Task: estimate the SCAN+rVV10 result for Al$_4$Rh$_3$ in R$\bar{3}$m (remark: doubtful: it includes the strain energy of another functional's geometry).
Answer: ΔE$_f$ -1.10 eV/atom